r2SCAN gives Ge substituting for Al (next to 12 Sc) in Sc5Al3 (space group C2/m) (1 in 12) an energy of substitution of -0.7 eV. HSE06 predicts that the (110) surface of AgInSn2 (space group P4/mmm) (4.7 Å film) (remark: doubtful) has a workfunction of 4.5 eV. PET-OMat-S (machine-learned potential) gives orthorhombic PtRh5Al6 (space group Cmmm) a B_0 of 188 GPa. WC gives tetragonal Mg2InBi (space group P4/mmm) a near-Fermi-level density of states (DOS, window half-width ≈ 0.4 eV) of 0.384 states/eV per atom. PBEsol predicts that Bi substituting for Sb (4-fold site) in Ba3Mg2Cu2Sb4 (space group P-3m1) (1 in 16) has an energy of substitution of 0.4 eV. PBEsol gives the (11-20) facet of CuPt-ordered InGaSb2 (space group R3m) (8.9 Å film) an E_vac − E_VBM of 4.6 eV. r²SCAN+SOC gives the (110) facet of tetragonal YScCu2 (space group P4/mmm) (7.0 Å film) a near-Fermi-level density of states (DOS, window half-width ≈ 0.2 eV) of 0.877 states/eV per atom. PBEsol gives the (110) surface of Sr2AuBi (space group Fm-3m) (5.6 Å film) an E_vac − E_VBM of 3.1 eV. SCAN+rVV10 predicts that Sc2Se3 (space group P-3m1) has an electron effective mass m* of 0.61 m_e. r²SCAN+SOC gives the (110) facet of tetragonal Sc4ZrRu5 (space group P4/mmm) (6.8 Å film) a workfunction of 4.3 eV. HSE06 gives a S substitutional on Se (S_Se) (site 1 of 3) in a sheet of W2Se3Te (5.56% S) (remark: doubtful: the step to a band edge, which was taken from another method's bands, may not hold here) a calculated largest eigenvalue gap in the neighborhood of the Fermi level of 0.445 eV and a calculated energy of the lowest unoccupied state relative to the highest occupied state of 0.445 eV. SevenNet-0+D3(BJ) (machine-learned potential) gives monoclinic ScBiSe3 (space group Cm) a polycrystalline shear modulus in the Voigt-Reuss-Hill approximation of 13.33 GPa, an isotropic Young's modulus in the Voigt–Reuss–Hill (VRH) scheme of 34.99 GPa, a C11 of 68.66 GPa, a C12 of 25.69 GPa, a C13 of 18.34 GPa and a C33 of 35.45 GPa. r²SCAN+SOC predicts that the (11-20) surface of In2Ga2PSb3 (space group R-3m) (9.9 Å film) (remark: doubtful) has a near-Fermi-level density of states (DOS, window half-width ≈ 0.2 eV) of 0.381 states/eV per atom. HSE06+D3(BJ) gives tetragonal BiSbOS2 (space group P4/nmm) a calculated largest eigenvalue gap in the neighborhood of the Fermi level of 0.516 eV and a calculated energy of the lowest unoccupied state relative to the highest occupied state of 0.516 eV. r²SCAN+D4 predicts that the (110) surface of Mg2SeTe (space group I-42d) (13.1 Å film) has an E_vac − E_VBM of 6.2 eV. PBEsol predicts that the (110) facet of tetragonal Au3Cu2 (space group I4/mmm) (6.0 Å film) has a surface formation energy of 1.4 J/m2. Measurements on Cu0.4Au0.6 (alloy) find a mean surface energy of 0.91 J/m² (1123 K). PBEsol predicts that the (010) facet of orthorhombic Mn2Co3Si (space group Cmmm) (17.9 Å film) has a surface formation energy of 2.3 J/m2. PBEsol predicts that a film with its surfaces parallel to the (111) planes of CmPd3 (about 7 Å thick, with Hf for the outermost Cm) has an average distance from each atom to its closest neighbor of 2.780 Å, a distance between the outermost atomic planes of 4.561 Å and a nearest-neighbor distance between a substituted site and the rest of the film of 2.720 Å. HSE06 gives Pb substituting for Al (site 1 of 2) in In3Al2P5 (space group Cm) (1 in 6) (remark: doubtful: the k-mesh, or the interpolation on it, may be too coarse) a cell spin magnetic moment of 1 Bohr magnetons and a maximum site-projected spin moment of 0.107 Bohr magnetons. optB88-vdW gives a neutral Ru antisite on the Mo site (Ru_Mo) (next to 8 Mo) in tetragonal Mo8Ru (space group I4/mmm) (27-atom cell, Ru-rich) (remark: doubtful: it includes the strain energy of another functional's geometry) a formation enthalpy of 0.6 eV. vdW-DF2 gives a neutral vacancy on the Ti sublattice (V_Ti) in monoclinic TiAl2Cl8 (space group C2/c) (44-atom cell, from the pure elements) (remark: doubtful: it includes the strain energy of another functional's geometry) a formation enthalpy of 1.6 eV. MACE-MPA-0 (machine-learned potential) gives a Si substitutional on O (Si_O) (2-fold site) in palmierite-type Ba3Nb2O8 (1 in 32) an energy of substitution of 7.5 eV. SCAN predicts that Sb substituting for Bi in PtBi2 (space group P-3m1) (8.33% Sb) has a near-Fermi-level density of states (DOS, window half-width ≈ 0.4 eV) of 0.540 states/eV per atom. PBEsol gives tetragonal BaMn2PAs (space group I4mm) a C13 of 64.12 GPa, a C33 of 116.0 GPa, a C44 of 54.95 GPa, a maximum site-projected spin moment of 1.558 Bohr magnetons, an isotropic Poisson ratio (VRH) of 0.267 and a speed of sound (longitudinal, polycrystalline) of 4.908 km s⁻¹. vdW-DF-cx gives the (101) facet of tetragonal Ti2MoGa2 (space group P4/mbm) (12.1 Å film) a workfunction of 3.7 eV. HSE06 predicts that orthorhombic Ta5W (space group Cmmm) has a calculated band gap of 0.0 eV. PBEsol+SOC gives a Se substitutional on S (Se_S) (4-fold site) in tetragonal BaCe2ZnS5 (space group I4/mcm) (1 in 20) (remark: doubtful: the moment doesn't fit the electron count, so bands are partly filled on this k-mesh) a cell spin magnetic moment of 7.569 Bohr magnetons, a maximum site-projected spin moment of 0.887 Bohr magnetons and a maximum absolute local orbital moment of 0.761 Bohr magnetons. LDA predicts that the (0001) facet of trigonal Pt2In3 (space group P-3m1) (11.1 Å film) (remark: doubtful: it includes the strain energy of another functional's geometry) has a surface formation energy of 1.2 J/m2. r²SCAN+rVV10 gives a neutral Br vacancy (1-fold site) in TeBr4 (space group C2/c) (30-atom cell, Te-rich) (remark: doubtful: it includes the strain energy of another functional's geometry) a formation enthalpy of 0.7 eV. PBEsol predicts that trigonal Mg2Cd2S3Te (space group P3m1) has a softest optical mode frequency at q = 0 (negative if unstable) of 29.47 cm⁻¹. r2SCAN predicts that a Sn substitutional on Ti (Sn_Ti) in B2 TiRu (1 in 16) has an a-axis lattice constant of 3.076 Å, a ⟨d⟩ from the doped site to its 8 NNs of 2.714 Å and a change in cell volume per atom of 0.863 %. r2SCAN predicts that the (110) surface of Zr2NbBi (space group P4/mmm) (15.5 Å film) has a workfunction of 4.1 eV.